DFT results

With r2SCAN, we obtain for LuNi₂B₂ (C2/c) an interband contribution to ε2 at 3 eV of 11 and an interband contribution to ε2 at 5 eV of 6.2.

Calculations on Y₂ScRu (Imm2) with r2SCAN yield an interband contribution to ε2 at 3 eV of 13 and an interband contribution to ε2 at 5 eV of 6.8.

Calculations on ScRhAl (P6̄2m) with r2SCAN yield an interband contribution to ε2 at 3 eV of 16 and an interband contribution to ε2 at 5 eV of 8.2.

With r2SCAN, we obtain for ScAg₅Zn₆ (Immm) an interband contribution to ε2 at 0.5 eV of 80, an interband contribution to ε2 at 0.75 eV of 64, an interband contribution to ε2 at 1 eV of 57, an interband contribution to ε2 at 1.25 eV of 53, an interband contribution to ε2 at 1.5 eV of 44 and an interband contribution to ε2 at 2 eV of 21.

Calculations on Ti₂Cu₄Zn (Immm) with r2SCAN yield an interband contribution to ε2 at 3 eV of 11 and an interband contribution to ε2 at 5 eV of 7.2.

With r2SCAN, we obtain for CaMg₂Cu₃ (P6₃/mmc) an interband contribution to ε2 at 3 eV of 6.0 and an interband contribution to ε2 at 5 eV of 3.3.

With r2SCAN, we obtain for Th₂Au₃Zn (Imm2) an interband contribution to ε2 at 3 eV of 8.6 and an interband contribution to ε2 at 5 eV of 8.2.

Calculations on EuNi2Si2N (I4/mmm) with r2SCAN yield an interband contribution to ε2 at 3 eV of 6.6 and an interband contribution to ε2 at 5 eV of 6.7.

With r2SCAN, we obtain for Mg₁₄AgGa (Amm2) an interband contribution to ε2 at 0.5 eV of 181, an interband contribution to ε2 at 0.75 eV of 120, an interband contribution to ε2 at 1 eV of 80, an interband contribution to ε2 at 1.25 eV of 46, an interband contribution to ε2 at 1.5 eV of 26 and an interband contribution to ε2 at 2 eV of 9.0.

With r2SCAN, we obtain for Y₆PtAu₅ (Immm) an interband contribution to ε2 at 0.5 eV of 59, an interband contribution to ε2 at 0.75 eV of 41, an interband contribution to ε2 at 1 eV of 25, an interband contribution to ε2 at 1.25 eV of 11, an interband contribution to ε2 at 1.5 eV of 5.8 and an interband contribution to ε2 at 2 eV of 4.9.

With r2SCAN, we obtain for Y₆Pd₁₃Ga₄ (Im3̄m) an interband contribution to ε2 at 3 eV of 13 and an interband contribution to ε2 at 5 eV of 6.0.

Calculations on Ca₄Rh₂Ag (I4/mmm) with r2SCAN yield an interband contribution to ε2 at 3 eV of 6.6 and an interband contribution to ε2 at 5 eV of 4.0.

Calculations on YMgB₄ (Pbam) with r2SCAN yield an interband contribution to ε2 at 0.5 eV of 16, an interband contribution to ε2 at 0.75 eV of 11, an interband contribution to ε2 at 1 eV of 11, an interband contribution to ε2 at 1.25 eV of 9.9, an interband contribution to ε2 at 1.5 eV of 11 and an interband contribution to ε2 at 2 eV of 9.6.

Calculations on CuInSn (F4̄3m) with r2SCAN yield an interband contribution to ε2 at 3 eV of 7.9 and an interband contribution to ε2 at 5 eV of 4.9.

Calculations on Mg₅VRh₆ (Cmmm) with r2SCAN yield an interband contribution to ε2 at 3 eV of 14 and an interband contribution to ε2 at 5 eV of 5.8.

With r2SCAN, we obtain for YNiGa₃Ge (I4mm) an interband contribution to ε2 at 3 eV of 18 and an interband contribution to ε2 at 5 eV of 8.5.

Calculations on CaPd₂Zn₂ (I4/mmm) with r2SCAN yield an interband contribution to ε2 at 0.5 eV of 66, an interband contribution to ε2 at 0.75 eV of 57, an interband contribution to ε2 at 1 eV of 41, an interband contribution to ε2 at 1.25 eV of 32, an interband contribution to ε2 at 1.5 eV of 23 and an interband contribution to ε2 at 2 eV of 11.

Calculations on Ta₄RhIr₃ (Pmmm) with r2SCAN yield an interband contribution to ε2 at 3 eV of 25 and an interband contribution to ε2 at 5 eV of 14.

With r2SCAN, we obtain for La₂Ni₃PtSb₄ (P4̄m2) an interband contribution to ε2 at 0.5 eV of 54, an interband contribution to ε2 at 0.75 eV of 43, an interband contribution to ε2 at 1 eV of 27, an interband contribution to ε2 at 1.25 eV of 20, an interband contribution to ε2 at 1.5 eV of 19 and an interband contribution to ε2 at 2 eV of 16.

With r2SCAN, we obtain for Rh₄CuGa₃ (R3̄m) an interband contribution to ε2 at 0.5 eV of 23, an interband contribution to ε2 at 0.75 eV of 21, an interband contribution to ε2 at 1 eV of 23, an interband contribution to ε2 at 1.25 eV of 22, an interband contribution to ε2 at 1.5 eV of 20 and an interband contribution to ε2 at 2 eV of 16.

Calculations on CaMg₂Ga₂ (C2/m) with r2SCAN yield an interband contribution to ε2 at 3 eV of 13 and an interband contribution to ε2 at 5 eV of 4.4.

Calculations on NiPdP (P4/nmm) with r2SCAN yield an interband contribution to ε2 at 3 eV of 14 and an interband contribution to ε2 at 5 eV of 7.8.

Calculations on Ni9InSb2 (P4/mmm) with r2SCAN yield an interband contribution to ε2 at 0.5 eV of 36, an interband contribution to ε2 at 0.75 eV of 60, an interband contribution to ε2 at 1 eV of 73, an interband contribution to ε2 at 1.25 eV of 59, an interband contribution to ε2 at 1.5 eV of 42 and an interband contribution to ε2 at 2 eV of 19.

With r2SCAN, we obtain for C15 SrIr₂ an interband contribution to ε2 at 3 eV of 11 and an interband contribution to ε2 at 5 eV of 7.1.